| crystal | system | theory | remark | result |
|---|---|---|---|---|
| bare a-InGaZnO4 | surface O atom (bonded to Ga, and to Si of the adsorbate; 0.3 Å above the adsorbate-free surface's top heavy atom) beside reacted SiH(NMe2)3 (split into C6H18N3Si (on O and Zn) and H (on Ga)), surface coverage 0.86 nm⁻² | r2SCAN+rVV10 | one small patch, and a learned potential made the glass; other products may be lower | d_O-Ga 1.81 angstrom; surface–adsorbate O–Si bond length 1.60 angstrom |
| single-silanol-terminated (101) surface of α-cristobalite SiO2 with a hydroxyl density of 4.9 nm⁻² | etch step (*O)3SiF + HBr(g) → (*O)2SiBrF + *OH (HBr breaking the Si-O back bond), cell area 1.63 nm² | transition-state theory on HSE06-D3(BJ)//r2SCAN+rVV10 | r2SCAN+rVV10 missed its lab check on barriers | log₁₀ of the barrier-crossing rate (s⁻¹ per free site) from the gas phase at 25 °C and 1 Torr -16.9; log₁₀ of the barrier-crossing rate (s⁻¹ per free site) from the gas phase at 250 °C and 1 Torr -8.8; log₁₀ of the barrier-crossing rate (s⁻¹ per free site) from the gas phase at 600 °C and 1 Torr -4.4; base-10 logarithm of the first-order rate constant in s⁻¹ for reaction of the adsorbed reactant at 25 °C -12.4; base-10 logarithm of the first-order rate constant in s⁻¹ for reaction of the adsorbed reactant at 250 °C -2.0; base-10 logarithm of the first-order rate constant in s⁻¹ for reaction of the adsorbed reactant at 600 °C 3.6 |